crystal & space group & system & theory & distance from the Ba atom to its nearest neighbour, S (charge +2) [Å] & displacement of the Ba atom from the lattice site (charge +2) [Å] & distance from the Ba atom to its nearest neighbour, S (charge 0) [Å] & displacement of the Ba atom from the lattice site (charge 0) [Å] \\
\hline
zinc-blende CdS & F-43m & Ba on Cd's site & DD-RSH-CAM & 2.90 & 1.47 & 2.88 & 0.07 \\